First-principles data

CuPd3 (I4/mmm) / r²SCAN / intraband plasma frequency: 4.83 eV / rms band velocity at the Fermi level: 3.53 ×10⁵ m/s / interconnect figure of merit ρλ: 9.93 ×10⁻¹⁶ Ω m² / smallest principal plasma frequency: 4.24 eV / plasma frequency along the direction where it is highest: 5.11 eV / resistivity–mean free path product along the best axis: 9.12 ×10⁻¹⁶ Ω m²